When InYSe₂ (R3̄m, rhombohedral) is calculated with r²SCAN, the theoretical minimum vertical band gap is 1.954 eV.

We ran PET-MAD-S 1.6 (machine-learned potential) on CaFr₂Te₂ (Ibam, orthorhombic) and found that its Voigt–Reuss–Hill shear modulus is 4.89 GPa, its aggregate Young's modulus Y (VRH) is 13.09 GPa, its ν (Hill average) is 0.337, its longitudinal wave velocity of the polycrystalline aggregate is 2.033 km s⁻¹, its speed of sound (shear waves, polycrystal) is 1.007 km s⁻¹ and its θD from elastic constants is 90.73 K.

We ran MACE-MPA-0 (machine-learned potential) on ScYNa₂Se₂S₂ (P2/m, monoclinic) and found that its speed of sound (shear waves, polycrystal) is 2.687 km s⁻¹ and its θD from elastic constants is 309.6 K.

We ran MS2 on Cu₆PdRh (P4/mmm, tetragonal) (remark: doubtful: it includes the strain energy of another functional's geometry) and found that its heat of formation is 0.0 eV atom⁻¹.

We ran HSE06 on Pd₂NiTi (P4/mmm, tetragonal) and found that its θD from elastic constants is 441.2 K.

When Pt₂Ti₂GeC (R3m, rhombohedral) is calculated with EV93, the theoretical energy gap is 0.8 eV.

We ran r²SCAN on VCrIr3Mn3 (P-6m2) (-1% uniaxial strain along [11-20]) (remark: without LO-TO splitting) and found that its highest Γ-point phonon frequency is 284 cm-1.

When Mo₂YLaN₆ (Pm, monoclinic) (+2.4% uniaxial strain along [001]) is calculated with r²SCAN, the low-frequency dielectric constant is 24.

When Sn₂AlAg₃Sr₆ (C2, monoclinic) (+1% uniaxial strain along [001]) is calculated with HSE06, the N(E) within ~0.4 eV of EF is 0.524 states/eV per atom, the ΔE vs. the undeformed cell is 0.523 meV/atom and the longitudinal stress in uniaxial tension (+) or compression (−) is 0.469 GPa.

When Hf₂Ga₂O₇ (C2/m, monoclinic) is calculated with SCAN, the hole effective mass (harmonic mean over directions) is 1.746 m0.

When SnCsF₂Br (Cm, monoclinic) (+1.5% uniaxial strain along [010], other dimensions held) is calculated with HSE06, the theoretical energy gap is 3.8 eV.

We ran r²SCAN+rVV10 on BiGa₂Co₄Nb₄Sb (I4̄, tetragonal) and found that its heat of formation is -0.3 eV atom⁻¹.

When FrBrCl (C2/m, monoclinic) is calculated with PET-MAD-S 1.6+D3(BJ) (machine-learned potential), the volume is 40 Å^3/atom.

We ran LDA on alpha-B (R-3m) (+1.5% uniaxial strain along [11-20]) and found that its theoretical energy gap is 1.6 eV. When unstrained B (phase not stated) is measured, the band gap is 1.53 eV (298 K).

We ran PBEsol on InLuS₂ (P6₃/mmc, hexagonal) and found that its bulk modulus B is 50 GPa.

When InCs₃Cl₆ (R3̄, rhombohedral) is calculated with HSE06, the theoretical energy gap is 5.2 eV.

We ran PBEsol on In₃Ta₅ (Cmmm, orthorhombic) and found that its bulk modulus B is 166 GPa.

When Bi₂AgLa (P4/nmm, tetragonal) is calculated with r²SCAN, the N(E) within ~0.2 eV of EF is 0.297 states/eV per atom.

When InSc₂YN (P4/mmm, tetragonal) is calculated with LDA, the N(E) within ~0.4 eV of EF is 0.448 states/eV per atom.

When CuAgLa₂ (Amm2, orthorhombic) is calculated with PBEsol, the bulk modulus B is 53 GPa.

We ran r²SCAN+SOC on SnHfO₄ (C2/c, monoclinic) (+1.5% biaxial strain in the (100) plane) and found that its theoretical energy gap is 3.7 eV.

When TiIr2Au (P4/mmm) is calculated with SCAN+rVV10, the N(E) within ~0.2 eV of EF is 0.573 states/eV per atom and the Fermi velocity averaged over the Fermi surface is 4.174 10⁵ m/s.

When tungsten dichloride dioxide (Pmc2₁, orthorhombic) (-3% biaxial strain in the (100) plane) is calculated with rVV10 (remark: without LO-TO splitting), the highest Γ-point phonon frequency is 1011 cm-1.

We ran PET-OMat-S (machine-learned potential) on Nb3Ta2Mo (Amm2) (remark: without LO-TO splitting) and found that its highest Γ-point phonon frequency is 196 cm-1.

When Zn₃CdSe₃Te (Cm, monoclinic) is calculated with r²SCAN, the volume is 26 Å^3/atom.

We ran HSE06 on AlB₂P₂As (Imm2, orthorhombic) (+0.5% biaxial strain in the (100) plane) and found that its theoretical energy gap is 0.9 eV.

We ran optB88-vdW on Ca2IrPt3 (R-3m) and found that its theoretical energy gap is 0.0 eV.

When Al₂GaInO₆ (R3̄, rhombohedral) (-1% uniaxial strain along [0001]) is calculated with HSE06, the theoretical energy gap is 5.1 eV.

We ran MACE-MPA-0 (machine-learned potential) on PdRhWV (Pmmm, orthorhombic) and found that its volume is 15 Å^3/atom.

When Ga₂AgTa (P4/mmm, tetragonal) is calculated with OFR2, the volume is 16 Å^3/atom.

When GaRu₂P (P4/mmm, tetragonal) is calculated with r²SCAN, the volume is 13 Å^3/atom.

When ZnPt₂Sc (I4/mmm, tetragonal) is calculated with r²SCAN+SOC, the volume is 16 Å^3/atom.